compound  space group  theory  bare plasma frequency ωpl [eV]  Fermi velocity vF (rms) [×10⁵ m/s]  interconnect figure of merit ρλ [×10⁻¹⁶ Ω m²]  degree of transport spin polarisation [%]
FeRhIrGa  F-43m  r²SCAN  4.60  4.63  16.0  84